Simulation summary

With optB88-vdW, we obtain for thiophene adsorbed on bare C54-TiSi2(001) (coverage 0.64 per nm², intact) (remark: the thin slab distorts; the surface is metastable, as it has a lower form) a shortest bond from adsorbate S to surface Ti of 2.66 Å.